Computed values

DFT (PBEsol) predicts that P21/c ZrO<sub>2</sub> with 3.12% of the cations replaced by Sr, charge-balanced by O vacancies at 1.56% site concentration (epitaxially strained to the (001) plane of the polar phase at -3% biaxial strain, in its own lowest-energy orientation, single Zr<sub>31</sub>SrO<sub>63</sub> SQS) (remark: not checked against measurements) has a mean strain-clamped static permittivity, electronic plus ionic of 19.6, a static κ normal to the film at fixed strain, long axis out-of-plane, 2-fold axis in-plane of 16.8, a direction-averaged optical permittivity of 5.30, a smallest principal component of the clamped static dielectric tensor of 16.6, a median principal value of the static relative permittivity tensor, constant strain of 20.5 and a largest eigenvalue of the static dielectric tensor at fixed strain of 21.6. DFT (r2SCAN) gives monoclinic HfO<sub>2</sub> of space group P21/c doped with Nb at a 6.25% cation-site fraction and N at a 3.12% anion-site fraction (zero pressure, one Hf<sub>30</sub>Nb<sub>2</sub>O<sub>62</sub>N<sub>2</sub> SQS) a mean strain-clamped static permittivity, electronic plus ionic of 18.7, a smallest principal component of the clamped static dielectric tensor of 14.9, a median principal value of the static relative permittivity tensor, constant strain of 19.9 and a largest eigenvalue of the static dielectric tensor at fixed strain of 21.2. r2SCAN+rVV10 with PBEsol's Born charges and ε∞ gives rutile TiO2 with 2 La for Ti and 2 interstitial H in 8 formula units (lowest arrangement found, stress-free, space group P-1, the ideal rutile cell's axes a ≤ b, single domain at 0 K and fixed strain) (remark: this method missed its lab check; the rutile cell is probably only metastable; the rutile cell is partly reconstructed; functionals disagree over twofold along one direction; functionals disagree on whether it's polar; undoped rutile TiO2 comes out much too soft) a ⟨ε<sub>s</sub>⟩ of 71.2, a static dielectric constant along a of 39.0, a static dielectric tensor component ε<sub>bb</sub> of 48.6 and a c-axis static κ of 126. DFT (LDA) gives polar orthorhombic (Pca21) HfO2 with Al on 12.5% of the cation sites and F on 6.25% of the anion sites (stress-free, one quasi-random Hf28Al4O60F4 cell) (remark: a more distorted form of the stress-free polar phase is lower) a mean strain-clamped static permittivity, electronic plus ionic of 21.0, a static dielectric constant for E ∥ a (long axis), clamped cell of 18.2, a clamped static relative permittivity along b of 21.4 and a static dielectric constant along the polar c axis at fixed strain of 23.5. hybrid DFT (HSE06) gives monoclinic (P21/c) Hf0.25Zr0.75O2 with Gd on 12.5% of the cation sites and compensating vacancies on 3.12% of the O sites (stress-free, one quasi-random Zr21Hf7Gd4O62 cell) a mean strain-clamped static permittivity, electronic plus ionic of 18.8, a smallest principal component of the clamped static dielectric tensor of 16.4, a median principal value of the static relative permittivity tensor, constant strain of 19.2 and a largest eigenvalue of the static dielectric tensor at fixed strain of 20.8. r2SCAN+rVV10 predicts that tetragonal (P42/nmc) ZrO2 with Y on 12.5% of the cation sites, Ge on 6.25% of the cation sites and compensating vacancies on 3.12% of the O sites (stress-free, one quasi-random Zr26Y4Ge2O62 cell) (remark: this method missed its lab check) has a mean strain-clamped static permittivity, electronic plus ionic of 33.8, a smallest principal component of the clamped static dielectric tensor of 27.3, a median principal value of the static relative permittivity tensor, constant strain of 34.6 and a largest eigenvalue of the static dielectric tensor at fixed strain of 39.6. r2SCAN+rVV10 gives tetragonal P42/nmc ZrO<sub>2</sub> with Lu substituting 6.25% of the cation sites and charge-compensating vacancies on 1.56% of the O sites (epitaxially strained to the (111) plane of the polar phase at +2% biaxial strain, in its own lowest-energy orientation, single Zr<sub>30</sub>Lu<sub>2</sub>O<sub>63</sub> SQS) (remark: this method missed its lab check; the tetragonal cell is distorted, and is tetragonal only on average) a mean strain-clamped static permittivity, electronic plus ionic of 56.7, a static ε^S<sub>33</sub> in the film frame, fourfold axis at ~55° to the film normal of 27.8, a smallest principal component of the clamped static dielectric tensor of 20.3, a median principal value of the static relative permittivity tensor, constant strain of 37.7 and a largest eigenvalue of the static dielectric tensor at fixed strain of 112.2. DFT (LDA) gives tetragonal (P42/nmc) Hf0.5Zr0.5O2 with Al on 6.25% of the cation sites, Ga on 6.25% of the cation sites and compensating vacancies on 3.12% of the O sites (stress-free, one quasi-random Hf14Zr14Al2Ga2O62 cell) (remark: the same calculation in r2SCAN+rVV10 missed its lab check; the tetragonal cell is distorted, and is tetragonal only on average) a mean strain-clamped static permittivity, electronic plus ionic of 30.8, a smallest principal component of the clamped static dielectric tensor of 19.9, a median principal value of the static relative permittivity tensor, constant strain of 27.8 and a largest eigenvalue of the static dielectric tensor at fixed strain of 44.6. hybrid DFT (HSE06) predicts that tetragonal P42/nmc Hf<sub>0.5</sub>Zr<sub>0.5</sub>O<sub>2</sub> with Eu substituting 18.8% of the cation sites and charge-compensating vacancies on 4.69% of the O sites (zero pressure, one Hf<sub>13</sub>Zr<sub>13</sub>Eu<sub>6</sub>O<sub>61</sub> SQS) (remark: the same calculation in r2SCAN+rVV10 missed its lab check; the tetragonal cell is distorted, and is tetragonal only on average; nearer to cubic than to tetragonal) has a mean strain-clamped static permittivity, electronic plus ionic of 30.0, a smallest principal component of the clamped static dielectric tensor of 26.8, a median principal value of the static relative permittivity tensor, constant strain of 30.1 and a largest eigenvalue of the static dielectric tensor at fixed strain of 33.0. DFT (r2SCAN) predicts that monoclinic ZrO<sub>2</sub> of space group P21/c doped with Y at a 12.5% cation-site fraction and F at a 6.25% anion-site fraction (zero pressure, one Zr<sub>28</sub>Y<sub>4</sub>O<sub>60</sub>F<sub>4</sub> SQS) has a mean strain-clamped static permittivity, electronic plus ionic of 19.0, a smallest principal component of the clamped static dielectric tensor of 16.3, a median principal value of the static relative permittivity tensor, constant strain of 19.9 and a largest eigenvalue of the static dielectric tensor at fixed strain of 20.7. DFT (r2SCAN) predicts that P21/c Hf<sub>0.5</sub>Zr<sub>0.5</sub>O<sub>2</sub> with 6.25% of the cations replaced by Sc, charge-balanced by O vacancies at 1.56% site concentration (epitaxially strained to the (001) plane of the polar phase at -1% biaxial strain, in its own lowest-energy orientation, single Hf<sub>15</sub>Zr<sub>15</sub>Sc<sub>2</sub>O<sub>63</sub> SQS) (remark: not checked against measurements) has a mean strain-clamped static permittivity, electronic plus ionic of 18.1, a static κ normal to the film at fixed strain, long axis out-of-plane, 2-fold axis in-plane of 15.6, a direction-averaged optical permittivity of 4.68, a smallest principal component of the clamped static dielectric tensor of 15.3, a median principal value of the static relative permittivity tensor, constant strain of 19.3 and a largest eigenvalue of the static dielectric tensor at fixed strain of 19.6. DFT (PBEsol) predicts that tetragonal P42/nmc Hf<sub>0.5</sub>Zr<sub>0.5</sub>O<sub>2</sub> with Ba substituting 9.38% of the cation sites and charge-compensating vacancies on 4.69% of the O sites (zero pressure, one Zr<sub>15</sub>Hf<sub>14</sub>Ba<sub>3</sub>O<sub>61</sub> SQS) (remark: the same calculation in r2SCAN+rVV10 missed its lab check; the tetragonal cell is distorted, and is tetragonal only on average) has a mean strain-clamped static permittivity, electronic plus ionic of 32.0, a smallest principal component of the clamped static dielectric tensor of 27.6, a median principal value of the static relative permittivity tensor, constant strain of 31.3 and a largest eigenvalue of the static dielectric tensor at fixed strain of 37.0. r2SCAN+rVV10 predicts that Pca2₁ HfO<sub>2</sub> with 6.25% Gd on cation sites, compensated by vacancies on 1.56% of O sites (zero pressure, one Hf<sub>30</sub>Gd<sub>2</sub>O<sub>63</sub> SQS) has a mean strain-clamped static permittivity, electronic plus ionic of 21.2, a static dielectric constant for E ∥ a (long axis), clamped cell of 18.8, a clamped static relative permittivity along b of 22.5 and a static dielectric constant along the polar c axis at fixed strain of 22.4. DFT (PBEsol) predicts that an anatase-type TiO<sub>2</sub>–GeO<sub>2</sub> superlattice with (001) stacking (1 and 1 cation planes in turn, stress-free, space group I-4m2, the ideal anatase cell's axes a ≤ b, single domain at 0 K and fixed strain) (remark: the same calculation in r2SCAN+rVV10 missed its lab check) has a ⟨ε<sub>s</sub>⟩ of 17.3, an out-of-plane static dielectric constant of 13.1, a static dielectric constant along a of 19.4, a static dielectric tensor component ε<sub>bb</sub> of 19.4 and a c-axis static κ of 13.1. DFT (LDA) predicts that Si-doped m-Hf<sub>0.5</sub>Zr<sub>0.5</sub>O<sub>2</sub> (P21/c), 6.25 cat% Si (epitaxially strained to the (111) plane of the polar phase at -2% biaxial strain, in its own lowest-energy orientation, single Hf<sub>15</sub>Zr<sub>15</sub>Si<sub>2</sub>O<sub>64</sub> SQS) (remark: not checked against measurements; the monoclinic phase is strongly distorted) has a mean strain-clamped static permittivity, electronic plus ionic of 23.1, an out-of-plane static dielectric constant at constant strain, long axis about 55° and twofold axis about 55° off the film normal, the normal lying in its acute angle of 20.1, a direction-averaged optical permittivity of 5.06, a smallest principal component of the clamped static dielectric tensor of 16.4, a median principal value of the static relative permittivity tensor, constant strain of 21.4 and a largest eigenvalue of the static dielectric tensor at fixed strain of 31.4. DFT (r2SCAN) predicts that monoclinic (P21/c) HfO2 with Mg on 3.12% of the cation sites and compensating vacancies on 1.56% of the O sites (clamped to the polar phase's (001) plane at -3% biaxial strain, in its own lowest orientation, one quasi-random Hf31MgO63 cell) (remark: not checked against measurements) has a mean strain-clamped static permittivity, electronic plus ionic of 16.3, a static κ normal to the film at fixed strain, long axis out-of-plane, 2-fold axis in-plane of 14.4, a direction-averaged optical permittivity of 4.53, a smallest principal component of the clamped static dielectric tensor of 13.9, a median principal value of the static relative permittivity tensor, constant strain of 17.1 and a largest eigenvalue of the static dielectric tensor at fixed strain of 18.0. DFT (LDA) gives Pca2₁ ZrO<sub>2</sub> with 12.5% Gd on cation sites, compensated by vacancies on 3.12% of O sites (zero pressure, one Zr<sub>28</sub>Gd<sub>4</sub>O<sub>62</sub> SQS) (remark: a more distorted form of the stress-free polar phase is lower) a mean strain-clamped static permittivity, electronic plus ionic of 31.2, a static dielectric constant for E ∥ a (long axis), clamped cell of 20.8, a clamped static relative permittivity along b of 26.8 and a static dielectric constant along the polar c axis at fixed strain of 46.1. DFT (PBEsol) gives P21/c Hf<sub>0.5</sub>Zr<sub>0.5</sub>O<sub>2</sub> with 3.12% of the cations replaced by Be, charge-balanced by O vacancies at 1.56% site concentration (epitaxially strained to the (111) plane of the polar phase at 0% biaxial strain, in its own lowest-energy orientation, single Zr<sub>16</sub>Hf<sub>15</sub>BeO<sub>63</sub> SQS) (remark: not checked against measurements; the monoclinic phase is strongly distorted) a mean strain-clamped static permittivity, electronic plus ionic of 26.1, an out-of-plane static dielectric constant at constant strain, long axis about 55° and twofold axis about 55° off the film normal, the normal lying in its acute angle of 23.3, a direction-averaged optical permittivity of 5.05, a smallest principal component of the clamped static dielectric tensor of 17.6, a median principal value of the static relative permittivity tensor, constant strain of 24.2 and a largest eigenvalue of the static dielectric tensor at fixed strain of 36.5. hybrid DFT (HSE06) gives Pca2₁ HfO<sub>2</sub> with 6.25% Al on cation sites and 3.12% F on anion sites (zero pressure, one Hf<sub>30</sub>Al<sub>2</sub>O<sub>62</sub>F<sub>2</sub> SQS) a mean strain-clamped static permittivity, electronic plus ionic of 21.4, a static dielectric constant for E ∥ a (long axis), clamped cell of 18.5, a clamped static relative permittivity along b of 23.0 and a static dielectric constant along the polar c axis at fixed strain of 22.7. DFT (LDA) predicts that Y,Ce-codoped t-Hf<sub>0.5</sub>Zr<sub>0.5</sub>O<sub>2</sub> (P42/nmc) with 6.25% Y and 3.12% Ce on the cation sublattice and 1.56% of O sites vacant for charge compensation (zero pressure, one Zr<sub>15</sub>Hf<sub>14</sub>Y<sub>2</sub>CeO<sub>63</sub> SQS) (remark: the same calculation in r2SCAN+rVV10 missed its lab check) has a mean strain-clamped static permittivity, electronic plus ionic of 40.6, a smallest principal component of the clamped static dielectric tensor of 25.0, a median principal value of the static relative permittivity tensor, constant strain of 38.5 and a largest eigenvalue of the static dielectric tensor at fixed strain of 58.3. DFT (LDA) predicts that rocksalt MgO with 2 Mg replaced by Be in a supercell of 16 formula units (one quasi-random cell, stress-free, space group Cm, pseudocubic axes a ≤ b ≤ c, single domain at 0 K and fixed strain) (remark: the same calculation in r2SCAN+rVV10 missed its lab check; r2SCAN+rVV10 misses the rise in permittivity seen in real (Be,Mg)O films) has a ⟨ε<sub>s</sub>⟩ of 9.85, a static dielectric constant along a of 9.60, a static dielectric tensor component ε<sub>bb</sub> of 9.60 and a c-axis static κ of 10.4. DFT (r2SCAN) predicts that Pca2₁ ZrO<sub>2</sub> with 3.12% Be on cation sites, compensated by vacancies on 1.56% of O sites ((001) film, ε<sub>xx</sub> = ε<sub>yy</sub> = -2%, single SQS cell (Zr<sub>31</sub>BeO<sub>63</sub>)) (remark: not checked against measurements) has a mean strain-clamped static permittivity, electronic plus ionic of 26.1, a static relative permittivity ε<sub>r</sub> along the film normal at constant strain of 32.0, a direction-averaged optical permittivity of 4.96, a static dielectric constant for E ∥ a (long axis), clamped cell of 20.9, a clamped static relative permittivity along b of 25.5 and a static dielectric constant along the polar c axis at fixed strain of 32.0. DFT (PBEsol) predicts that lanthanum and niobium co-doped ZrO<sub>2</sub>, monoclinic P21/c polymorph, 6.25% and 6.25% of cation sites respectively (epitaxially strained to the (001) plane of the polar phase at +2% biaxial strain, in its own lowest-energy orientation, single Zr<sub>28</sub>La<sub>2</sub>Nb<sub>2</sub>O<sub>64</sub> SQS) (remark: not checked against measurements) has a mean strain-clamped static permittivity, electronic plus ionic of 22.7, an ε<sub>r</sub>,⊥ (static, clamped), long axis and twofold axis in the film's plane of 26.2, a direction-averaged optical permittivity of 5.36, a smallest principal component of the clamped static dielectric tensor of 18.5, a median principal value of the static relative permittivity tensor, constant strain of 22.9 and a largest eigenvalue of the static dielectric tensor at fixed strain of 26.6. DFT (LDA) gives tetragonal P42/nmc Hf<sub>0.5</sub>Zr<sub>0.5</sub>O<sub>2</sub> (epitaxially strained to the (101) plane of the polar phase at 0% biaxial strain, in its own lowest-energy orientation, single Hf<sub>16</sub>Zr<sub>16</sub>O<sub>64</sub> SQS) (remark: the same calculation in r2SCAN+rVV10 missed its lab check) a mean strain-clamped static permittivity, electronic plus ionic of 45.7, a static ε^S<sub>33</sub> in the film frame, fourfold axis at ~45° to the film normal of 38.7, a smallest principal component of the clamped static dielectric tensor of 19.1, a median principal value of the static relative permittivity tensor, constant strain of 57.3 and a largest eigenvalue of the static dielectric tensor at fixed strain of 60.7.